Simulation summary

According to r²SCAN+rVV10, LaSc3Se6 (space group P21/m) has a density of 5.18 g/cm^3, a formation energy ΔE$_{cp}$ relative to the most competing phases of 30 meV atom⁻¹ and an energy of cohesion of 5.36 eV per atom. According to DFT-r2SCAN, LaWN3 (space group R3c) has a density of 9.35 g/cm^3, a formation energy ΔE$_{cp}$ relative to the most competing phases of -93 meV atom⁻¹ and an energy of cohesion of 6.47 eV per atom. According to DFT-r2SCAN, HfZr4N5 (space group R-3m) has a density of 8.49 g/cm^3, a formation energy ΔE$_{cp}$ relative to the most competing phases of 18 meV atom⁻¹, an energy of cohesion of 7.25 eV per atom and a density of states at the Fermi energy of 0.37 per eV per atom. According to r²SCAN+rVV10, lead cyanamide (PbCN$_2$) (space group Pnma, orthorhombic) has a density of 6.60 g/cm^3, a formation energy ΔE$_{cp}$ relative to the most competing phases of 54 meV atom⁻¹ and an energy of cohesion of 5.06 eV per atom. When PbCN2 (Pnma) is measured, the density is 6.8 g/cm³. According to DFT-r2SCAN, Zr4Ta2C5 (space group P-3m1) has a density of 8.89 g/cm^3, a formation energy ΔE$_{cp}$ relative to the most competing phases of 77 meV atom⁻¹, an energy of cohesion of 7.82 eV per atom and a density of states at the Fermi energy of 0.36 per eV per atom. At the DFT-r2SCAN level, Cu3 P1 S2 Se2 (space group Pmn2$_1$, orthorhombic) shows a density of 4.94 g/cm^3, a formation energy ΔE$_{cp}$ relative to the most competing phases of 19 meV atom⁻¹ and an energy of cohesion of 3.52 eV per atom. According to DFT-r2SCAN, CdRh2O4 (space group Pnma) has a density of 8.36 g/cm^3, a formation energy ΔE$_{cp}$ relative to the most competing phases of 40 meV atom⁻¹ and an energy of cohesion of 4.34 eV per atom. At the DFT-r2SCAN level, the scandium gallium germanide Sc$_2$GaGe (space group Amm2, orthorhombic) shows a density of 4.96 g/cm^3, a formation energy ΔE$_{cp}$ relative to the most competing phases of 1 meV atom⁻¹, an energy of cohesion of 4.52 eV per atom and a density of states at the Fermi energy of 0.61 per eV per atom. According to DFT-r2SCAN, sodium lanthanum titanate (NaLaTi$_2$O$_6$) (space group R3, rhombohedral) has a density of 5.08 g/cm^3, a formation energy ΔE$_{cp}$ relative to the most competing phases of 23 meV atom⁻¹ and an energy of cohesion of 6.46 eV per atom. At the DFT-r2SCAN level, the radium zirconium oxide RaZrO$_3$ (space group Pm$\bar{3}$m, cubic) shows a density of 7.93 g/cm^3, a formation energy ΔE$_{cp}$ relative to the most competing phases of -53 meV atom⁻¹ and an energy of cohesion of 6.65 eV per atom. According to DFT-r2SCAN, the Y-Ag-In compound Y$_4$Ag$_3$In (space group R$\bar{3}$m, rhombohedral) has a density of 6.70 g/cm^3, a formation energy ΔE$_{cp}$ relative to the most competing phases of 7 meV atom⁻¹, an energy of cohesion of 3.85 eV per atom and a density of states at the Fermi energy of 0.72 per eV per atom. According to DFT-r2SCAN, Gd3Ni6Sn2 (space group Im-3m) has a density of 9.23 g/cm^3, a formation energy ΔE$_{cp}$ relative to the most competing phases of 77 meV atom⁻¹, an energy of cohesion of 4.64 eV per atom and a density of states at the Fermi energy of 0.71 per eV per atom. At the r²SCAN+rVV10 level, CaZnTeS (space group R3m) shows a density of 3.69 g/cm^3, a formation energy ΔE$_{cp}$ relative to the most competing phases of 211 meV atom⁻¹ and an energy of cohesion of 3.67 eV per atom. According to DFT-r2SCAN, the hafnium titanium nitride HfTi$_3$N (space group C2/m, monoclinic) has a density of 7.19 g/cm^3, a formation energy ΔE$_{cp}$ relative to the most competing phases of 65 meV atom⁻¹, an energy of cohesion of 5.87 eV per atom and a density of states at the Fermi energy of 0.45 per eV per atom. According to DFT-r2SCAN, the Fe-Zn compound FeZn (space group P4/nmm, tetragonal) has a density of 7.87 g/cm^3, a formation energy ΔE$_{cp}$ relative to the most competing phases of 43 meV atom⁻¹ and a density of states at the Fermi energy of 0.45 per eV per atom. At the DFT-r2SCAN level, Na$_5$H$_{13}$C$_4$P$_2$O$_{16}$ (space group C2/c, monoclinic) shows a density of 2.06 g/cm^3, a formation energy ΔE$_{cp}$ relative to the most competing phases of 74 meV atom⁻¹ and an energy of cohesion of 4.39 eV per atom. According to r²SCAN+rVV10, Ge3TeSe2 (space group P3m1) has a density of 5.75 g/cm^3, a formation energy ΔE$_{cp}$ relative to the most competing phases of 55 meV atom⁻¹ and an energy of cohesion of 3.48 eV per atom. At the DFT-r2SCAN level, the Tb-Ir-Be compound Tb$_2$Ir$_2$Be (space group C2/c, monoclinic) shows a density of 12.46 g/cm^3, a formation energy ΔE$_{cp}$ relative to the most competing phases of 28 meV atom⁻¹ and a density of states at the Fermi energy of 0.40 per eV per atom. According to r²SCAN+rVV10, S2 Sb3 (space group R$\bar{3}$m, rhombohedral) has a density of 5.54 g/cm^3, a formation energy ΔE$_{cp}$ relative to the most competing phases of 127 meV atom⁻¹, an energy of cohesion of 2.99 eV per atom and a density of states at the Fermi energy of 0.51 per eV per atom. According to r²SCAN+U, Fe4 O32 P7 Sb1 Zn8 (space group P1, triclinic) has a density of 4.11 g/cm^3 and a formation energy ΔE$_{cp}$ relative to the most competing phases of 44 meV atom⁻¹. According to DFT-r2SCAN, the Ru-Sn compound Ru$_2$Sn$_3$ (space group I$\bar{4}$2m, tetragonal) has a density of 7.96 g/cm^3, a formation energy ΔE$_{cp}$ relative to the most competing phases of 181 meV atom⁻¹, an energy of cohesion of 4.44 eV per atom and a density of states at the Fermi energy of 0.85 per eV per atom. At the r²SCAN+rVV10 level, Cu2 Ge1 Mg1 Se4 (space group I$\bar{4}$2m, tetragonal) shows a density of 5.02 g/cm^3, a formation energy ΔE$_{cp}$ relative to the most competing phases of 24 meV atom⁻¹ and an energy of cohesion of 3.68 eV per atom. According to DFT-r2SCAN, the lithium strontium tin oxide Li$_2$SrSnO$_4$ (space group I$\bar{4}$2m, tetragonal) has a density of 4.65 g/cm^3, a formation energy ΔE$_{cp}$ relative to the most competing phases of 48 meV atom⁻¹ and an energy of cohesion of 4.71 eV per atom. At the DFT-r2SCAN level, the Sr-Cu-Ga compound SrCu$_2$Ga$_3$ (space group Cmcm, orthorhombic) shows a density of 6.57 g/cm^3, a formation energy ΔE$_{cp}$ relative to the most competing phases of 0 meV atom⁻¹, an energy of cohesion of 3.39 eV per atom and a density of states at the Fermi energy of 0.18 per eV per atom.